First-principles data

* CuTaTi2 [I4/mmm, No. 139]: r²SCAN (remark: doubtful: it includes the strain energy of another functional's geometry) formation energy from the elements 0.02 eV per atom